Simulation summary

With PET-OMat-S (machine-learned potential), we obtain for Ga6P5Sb (P3m1) a G_VRH of 40.73 GPa, a Hill Young's modulus EH of 101.5 GPa, an elastic constant C11 of 121.3 GPa, an elastic constant C12 of 42.86 GPa, an elastic constant C13 of 30.27 GPa and an elastic constant C33 of 149.5 GPa.
With DFT-PBEsol, we obtain for Ge4RuP4 (#1) (+3% (001) biaxial strain) an energy difference ΔE with respect to the unstrained lattice of 20.64 meV per atom and a half-trace of the in-plane stress tensor (compression negative) of 5.905 GPa.
Calculations on Pb4ZnS3Se2 (#107) with DFT-HSE06 yield an atomic volume of 26.4 Å3/atom.
With DFT-PBEsol, we obtain for Ra2CdSeO6 (#225) (remark: without LO-TO splitting) an ω_max(Γ) of 625 1/cm.
With DFT-HSE06, we obtain for SiGe (Fmmm) (at 2 GPa) an atomic volume of 22.0 Å3/atom.
With DFT-PBEsol, we obtain for ZrTiO4 (I-4m2) an atomic volume of 12.7 Å3/atom.
Calculations on AuGaSe2 (#84) ((110) biaxial strain, ε∥ = +2%, ε⊥ = 0) with PET-OMat-S (machine-learned potential) yield a lowest zone-center optical phonon frequency (negative if imaginary) of 40.49 1/cm.
Calculations on TaWV2Ge2 (P4mm) with MACE-MPA-0 (machine-learned potential) yield a Γ-point frequency of the computational cell's topmost phonon branch of 279.8 1/cm.
Calculations on MnPdNi2 (#123) with DFT-PBEsol yield an electronic DOS in a window of about ±0.2 eV centered on the Fermi energy of 1.022 states/eV per atom, a ⟨vF⟩ of 2.722 10⁵ m/s, a spin polarization ratio near the Fermi energy of 5.08 %, a G_VRH of 95.85 GPa, a Hill Young's modulus EH of 246.5 GPa and an elastic constant C11 of 274.0 GPa.
With AM05, we obtain for Y2IrNi3 (R-3m) an enthalpy of formation of -0.54 eV atom⁻¹.
Calculations on B2NP (#26) ((100) biaxial strain, ε∥ = -3.6%, ε⊥ = 0) with DD-r2SCANH yield a calculated Eg^dir of 1.373 eV.
Calculations on Ru5Ge (#164) (at the lattice parameters of Fe5Ge) with optPBE-vdW yield a calculated Eg of 0.00 eV.
Calculations on Mg2V4CN (#164) with DFT-HSE06 yield an enthalpy of formation of -0.46 eV atom⁻¹.
Calculations on Ta4N3 (I4/mmm) (+2.4% uniaxial strain along [001]) with DFT-HSE06 yield an electronic DOS in a window of about ±0.2 eV centered on the Fermi energy of 0.228 states/eV per atom, an energy difference ΔE with respect to the unstrained lattice of 11.73 meV per atom and a uniaxial stress (+ tensile, − compressive) of 12.73 GPa.
Calculations on Ag4Hg2Si2Te5Se3 (#1) with DFT (LDA) yield an atomic volume of 27.7 Å3/atom.
Calculations on GeTe2 (#152) with DFT-PBEsol yield an atomic volume of 31.2 Å3/atom.
With DFT-PBEsol, we obtain for V4NiPd (#10) an atomic volume of 12.7 Å3/atom.
Calculations on Sr2ThLi2S5 (#12) with DFT-r2SCAN yield a me* of 0.61 m0.
With r2SCAN+SOC, we obtain for Sn2Si3C4Ge (#160) (under an applied pressure of 6 GPa) an electronic DOS in a window of about ±0.2 eV centered on the Fermi energy of 0.099 states/eV per atom.
Calculations on Sc2CF2 (#166) (+2.25% (0001) biaxial strain) with HISS yield a calculated Eg^dir of 2.962 eV.
Calculations on Zr3Ti3Ge2As (P-62m) with DFT-PBEsol yield an electronic DOS in a window of about ±0.2 eV centered on the Fermi energy of 0.377 states/eV per atom.
With MACE-MPA-0 (machine-learned potential), we obtain for Ba2RuGaO6 (#225) (remark: not the ground state) an enthalpy of formation of -2.08 eV atom⁻¹.
With DFT-HSE06, we obtain for Ca2CuO3 (#71) (+0.5% axial strain in the [001] direction) an electronic DOS in a window of about ±0.2 eV centered on the Fermi energy of 0.088 states/eV per atom, an energy difference ΔE with respect to the unstrained lattice of 0.193 meV per atom and a uniaxial stress (+ tensile, − compressive) of 0.986 GPa.
With DFT (LDA), we obtain for SnWPt2S4Se4 (C2/m) (remark: doubtful: it includes the strain energy of another functional's geometry) an enthalpy of formation of -0.45 eV atom⁻¹.